Computed values

r2SCAN+rVV10 run on C10H11BrO (P2_1, No. 4) finished: electron effective mass = 3.90 m_0